Calculated properties

Task: estimate the DFT-HSE06 result for the Ti–O complex (Ti_Zr–O_i) in baddeleyite (ZrO2) (charge +1, spin 1/2, about C1 symmetry, nucleus: Zr with 8 O at 2.10 to 2.37 Å, 2.2 Å from the atom with the most spin) (remark: the isotropic part is numerically unsure by about 3 MHz; the isotropic part lacks core polarization).
Answer: A(⁹¹Zr) principal value (smallest in magnitude) 8.92 MHz, intermediate-magnitude principal value of the ⁹¹Zr hyperfine tensor 9.54 MHz and zirconium-91 principal hyperfine coupling (largest in magnitude) 9.85 MHz

Task: estimate the DFT-HSE06 result for the Sr–Y complex (SrHf–YHf) in HfZrO4 in Pc, #7 (polar orthorhombic phase, Hf and Zr in alternate (001) planes, charge 0, spin 1/2, about C1 symmetry, nucleus: Zr with 7 O at 2.06 to 2.23 Å, 2.13 Å from the atom with the most spin) (remark: a lower, rearranged state exists; the isotropic part is numerically unsure by about 3 MHz; the isotropic part lacks core polarization).
Answer: A(⁹¹Zr) principal value (smallest in magnitude) 12.5 MHz, intermediate-magnitude principal value of the ⁹¹Zr hyperfine tensor 13.7 MHz and zirconium-91 principal hyperfine coupling (largest in magnitude) 14.2 MHz